| Compound | Symmetry | System | Method | Result |
|---|---|---|---|---|
| Sr2MgWO6 | I4/m | -1.2% biaxial strain in the (001) plane | PBE | lowest zone-centre optic mode frequency (negative when imaginary) 51.60 cm-1; average ε_∞ 4.352; static refractive index n(0) averaged over directions 2.086; birefringence (n_e − n_o) 0.019 |
| B2 CaTl | - | strained +1.12% in shear between [001] and [110] | LDA | lowest zone-centre optic mode frequency (negative when imaginary) 135.8 cm-1 |
| AsBiLi2O8Pt4 | P4mm, tetragonal | - | SevenNet-0 (machine-learned potential) | lowest zone-centre optic mode frequency (negative when imaginary) 54.01 cm-1 |
| 1T-TiSe2 | P-3m1 | +1% biaxial strain in the (0001) plane | vdW-DF-cx | lowest zone-centre optic mode frequency (negative when imaginary) 131.9 cm-1 |
| ordered Zn0.5Hg0.5S | P-4m2, tetragonal | uniaxial strain ∥ [100]: +0.75% | PBE | lowest zone-centre optic mode frequency (negative when imaginary) 29.47 cm-1 |
| Sr2PbHfO6 | Fm-3m | - | MACE-MPA-0 (machine-learned potential) | lowest zone-centre optic mode frequency (negative when imaginary) -185.6 cm-1 |
| AsIn3NP | Imm2, orthorhombic | - | r2SCAN | lowest zone-centre optic mode frequency (negative when imaginary) 50.31 cm-1 |
| InGaSe2 | R3m | on the lattice of InGaS2 | PBE+D3(BJ) | lowest zone-centre optic mode frequency (negative when imaginary) 47.75 cm-1 |
| Al4NPAs2 | P-42m | - | GFN1-xTB (tight binding) | lowest zone-centre optic mode frequency (negative when imaginary) 74.46 cm-1 |
| zinc-blende InP | - | biaxially strained by +2% in the (001) plane, cell otherwise fixed | PBE | lowest zone-centre optic mode frequency (negative when imaginary) 270.8 cm-1 |
| Na2NbO6Ta | R-3, rhombohedral | - | SevenNet-0 (machine-learned potential) | lowest zone-centre optic mode frequency (negative when imaginary) -122.5 cm-1 |
| HgPt2Ti | Fm-3m, cubic | - | r2SCAN | lowest zone-centre optic mode frequency (negative when imaginary) 70.44 cm-1 |
| MoSe6Te | P4/mmm, tetragonal | - | PET-MAD-S 1.6 (machine-learned potential) | lowest zone-centre optic mode frequency (negative when imaginary) -155.0 cm-1 |
| ordered W0.75Mo0.25O3 | Amm2, orthorhombic | - | PET-MAD-S 1.6 (machine-learned potential) | lowest zone-centre optic mode frequency (negative when imaginary) -149.3 cm-1 |
| Al2Ru | I4/mmm, tetragonal | uniaxial strain ∥ [100]: +2% | PBEsol | lowest zone-centre optic mode frequency (negative when imaginary) 249.7 cm-1 |
| NbO4Sc | P-4m2, tetragonal | P = 16 GPa | MACE-MPA-0 (machine-learned potential) | lowest zone-centre optic mode frequency (negative when imaginary) 54.39 cm-1 |
| C15 LaNi2 | Fd-3m, cubic | - | PBE | lowest zone-centre optic mode frequency (negative when imaginary) 97.20 cm-1 |
| AlIn2N4Sc | P2/m, monoclinic | +1% biaxial strain parallel to (001) | PBE | lowest zone-centre optic mode frequency (negative when imaginary) 113.7 cm-1 |
| In5Ga3Se8 | P3m1 | - | PET-OMAD-S+D3(BJ) (machine-learned potential) | lowest zone-centre optic mode frequency (negative when imaginary) 13.29 cm-1 |
| InGaN2 | P3m1 | +2% biaxial strain in the (10-10) plane | GFN1-xTB (tight binding) | lowest zone-centre optic mode frequency (negative when imaginary) 80.39 cm-1 |
| AlAs6Ga5 | C222, orthorhombic | - | PBE | lowest zone-centre optic mode frequency (negative when imaginary) 71.71 cm-1 |
| ordered Ta0.5Nb0.5P | P-6, hexagonal | - | PET-OMAD-S (machine-learned potential) | lowest zone-centre optic mode frequency (negative when imaginary) -27.47 cm-1 |
| B2NP | P-6m2, hexagonal | - | vdW-DF | lowest zone-centre optic mode frequency (negative when imaginary) -254.4 cm-1 |
| BN | Fmm2, orthorhombic | P = 1 GPa | rev-vdW-DF2 | lowest zone-centre optic mode frequency (negative when imaginary) 739.1 cm-1 |